Computed values

At the ωB97M-V//ωB97X-D3(BJ) level, the gas-phase reaction PtI3⁻ → PtI2 + I⁻ (remark: not checked against measurements) shows a reaction energy for dissociation at 0 K of 2.37 eV.
According to ωB97M-V//ωB97X-D3(BJ), CrO2F⁺ → O⁺ + CrOF in the gas phase (remark: not checked against measurements; the double hybrid and the other functionals disagree; unsure, as CCSD(T) disagrees) has a reaction energy for dissociation at 0 K of 6.83 eV.
According to ωB97M-V//ωB97X-D3(BJ), the gas-phase dissociation MnMe⁻ → Mn + CH3⁻ (remark: not checked against measurements) has a reaction energy for dissociation at 0 K of 2.12 eV.
At the ωB97M-V//ωB97X-D3(BJ) level, the gas-phase dissociation ClO3F⁺ → ClO3 + F⁺ (remark: not checked against measurements) shows a reaction energy for dissociation at 0 K of 7.27 eV.
At the ωB97M-V//ωB97X-D3(BJ) level, the gas-phase dissociation TaCl5(PMe3)⁻ → TaCl4(PMe3)⁻ + Cl (remark: not checked against measurements) shows a reaction energy for dissociation at 0 K of 4.18 eV.
At the ωB97M-V//ωB97X-D3(BJ) level, the gas-phase dissociation AlMe(tBu)⁻ → Al(tBu) + CH3⁻ (remark: not checked against measurements) shows a reaction energy for dissociation at 0 K of 2.84 eV.
At the ωB97M-V//ωB97X-D3(BJ) level, the gas-phase dissociation tBuSH⁻ (in loosely held pieces) → (CH3)2CSH⁻ + CH3 (parent molecule: tert-butanethiol) (remark: not checked against measurements; the ion is at best metastable) shows a reaction energy for dissociation at 0 K of 2.44 eV.
At the ωB97M-V//ωB97X-D3(BJ) level, TeO2⁺ → O⁺ + TeO in the gas phase (remark: not checked against measurements) shows a reaction energy for dissociation at 0 K of 6.65 eV.
According to ωB97M-V//ωB97X-D3(BJ), CFI⁺ → F⁺ + CI in the gas phase (remark: not checked against measurements) has a reaction energy for dissociation at 0 K of 13.14 eV.
According to ωB97M-V//ωB97X-D3(BJ), the gas-phase dissociation Hf(MeCp)2(OMe)⁻ → Hf(MeCp)2⁻ + OCH3 (remark: not checked against measurements; more diffuse functions might bind the anion more) has a reaction energy for dissociation at 0 K of 5.04 eV.
At the ωB97M-V//ωB97X-D3(BJ) level, the gas-phase dissociation Co(acac)⁺ → Co + acac⁺ (rearranged) (acac: acetylacetonato) (remark: not checked against measurements) shows a reaction energy for dissociation at 0 K of 5.60 eV.
According to ωB97M-V//ωB97X-D3(BJ), the gas-phase dissociation MnCl(CO)⁺ → MnCl + CO⁺ (remark: not checked against measurements; unsure, as CCSD(T) disagrees) has a reaction energy for dissociation at 0 K of 7.68 eV.
According to ωB97M-V//ωB97X-D3(BJ), the gas-phase dissociation GeMe3Cl⁺ → GeMe2Cl + CH3⁺ (remark: not checked against measurements) has a reaction energy for dissociation at 0 K of 3.62 eV.
According to ωB97M-V//ωB97X-D3(BJ), the gas-phase dissociation MoO2Cl2(SMe2)⁺ (rearranged) → MoO2Cl2 + Me2S⁺ (remark: not checked against measurements) has a reaction energy for dissociation at 0 K of 0.84 eV.
At the ωB97M-V//ωB97X-D3(BJ) level, the gas-phase fragmentation of precursor ion FeCl2(CO)⁺ to product ion FeCl2⁺ and neutral CO (remark: not checked against measurements) shows a reaction energy for dissociation at 0 K of 1.18 eV.
At the ωB97M-V//ωB97X-D3(BJ) level, the gas-phase dissociation MoCl5(SH)⁺ (rearranged) → MoCl5⁺ + SH (remark: not checked against measurements) shows a reaction energy for dissociation at 0 K of 2.36 eV.
At the ωB97M-V//ωB97X-D3(BJ) level, the gas-phase reaction PdF4⁻ → PdF3 + F⁻ (remark: not checked against measurements) shows a reaction energy for dissociation at 0 K of 4.37 eV.
At the ωB97M-V//ωB97X-D3(BJ) level, the gas-phase dissociation Ta(NEt)Cl3⁺ → Ta(NEt)Cl2⁺ + Cl (remark: not checked against measurements) shows a reaction energy for dissociation at 0 K of 3.49 eV.
According to ωB97M-V//ωB97X-D3(BJ), the gas-phase dissociation IrCl(CO)3⁻ → IrCl(CO)2⁻ + CO (remark: not checked against measurements) has a reaction energy for dissociation at 0 K of 0.94 eV.
According to ωB97M-V//ωB97X-D3(BJ), the gas-phase dissociation BH2(CO)⁻ → BH(CO)⁻ + H (remark: not checked against measurements) has a reaction energy for dissociation at 0 K of 3.88 eV.
According to ωB97M-V//ωB97X-D3(BJ), the gas-phase dissociation Ge(allyl)2⁺ → Ge(allyl) + allyl⁺ (remark: not checked against measurements) has a reaction energy for dissociation at 0 K of 2.57 eV.
According to ωB97M-V//ωB97X-D3(BJ), the gas-phase dissociation SiH2(OtBu)⁻ → SiH2⁻ + OtBu (remark: not checked against measurements) has a reaction energy for dissociation at 0 K of 3.97 eV.
At the ωB97M-V//ωB97X-D3(BJ) level, the gas-phase dissociation Ru(allyl)Cl(CO)3⁺ → Ru(allyl)Cl(CO)2⁺ + CO (remark: not checked against measurements) shows a reaction energy for dissociation at 0 K of 1.20 eV.
According to ωB97M-V//ωB97X-D3(BJ), the gas-phase dissociation Sn(OH)(dmap)⁺ → Sn(OH) + dmap⁺ (rearranged) (dmap: 1-dimethylamino-2-propoxo) (remark: not checked against measurements) has a reaction energy for dissociation at 0 K of 1.11 eV.
According to ωB97M-V//ωB97X-D3(BJ), the gas-phase reaction CH2FI⁻ (weakly bound complex) → CHFI⁻ + H (remark: not checked against measurements) has a reaction energy for dissociation at 0 K of 3.60 eV.
According to ωB97M-V//ωB97X-D3(BJ), RhI⁻(g) → Rh⁻(g) + I(g) (remark: not checked against measurements; includes a large, rough spin-orbit shift; an atom's spin-orbit lowering may be too small) has a reaction energy for dissociation at 0 K of 3.41 eV.
At the ωB97M-V//ωB97X-D3(BJ) level, the gas-phase dissociation i-C3F7OCH3⁺ → (CF3)2CFOCH2 + H⁺ (parent molecule: heptafluoroisopropyl methyl ether) (remark: not checked against measurements) shows a reaction energy for dissociation at 0 K of 6.83 eV.
According to ωB97M-V//ωB97X-D3(BJ), the gas-phase reaction GeCl(OH)3⁻ → Ge(OH)3 + Cl⁻ (remark: not checked against measurements) has a reaction energy for dissociation at 0 K of 1.39 eV.
At the ωB97M-V//ωB97X-D3(BJ) level, the gas-phase dissociation NiCpH⁻ → NiH + Cp⁻ (remark: not checked against measurements; unsure, as CCSD(T) disagrees; the double hybrid and the other functionals disagree) shows a reaction energy for dissociation at 0 K of 2.21 eV.
According to ωB97M-V//ωB97X-D3(BJ), the gas-phase dissociation SiCl3(OtBu)⁻ → SiCl3 + OtBu⁻ (remark: not checked against measurements) has a reaction energy for dissociation at 0 K of 3.60 eV.
At the ωB97M-V//ωB97X-D3(BJ) level, the gas-phase dissociation GeMe(vinyl)⁺ → Ge(vinyl) + CH3⁺ (remark: not checked against measurements) shows a reaction energy for dissociation at 0 K of 4.68 eV.
At the ωB97M-V//ωB97X-D3(BJ) level, the gas-phase dissociation Ru(C6H6)(chd)⁻ → Ru(chd)⁻ + C6H6 (chd: 1,3-cyclohexadiene) (remark: not checked against measurements; more diffuse functions might bind the anion more; the ion is at best metastable) shows a reaction energy for dissociation at 0 K of 2.10 eV.